At the rev-vdW-DF2 level, the (101) surface of HfCuGe2 (P4/nmm) (10.4 Å film) (remark: doubtful: it includes the strain energy of another functional's geometry) shows a surface energy of 1.72 J/m².
According to HISS, the (100) surface of CaPdCuGa2 (I-4m2) (8.5 Å film) (remark: doubtful: it includes the strain energy of another functional's geometry) has a surface energy of 1.00 J/m².
According to SOGGA, the ordered Cd0.5Hg0.5O (11-20) surface (R-3m) (5.2 Å thick) has a surface energy of 0.52 J/m².
According to HSE12s, the MoW2Ta (110) surface (P4mm) (9.0 Å thick) (remark: doubtful: it includes the strain energy of another functional's geometry) has a surface energy of 3.51 J/m².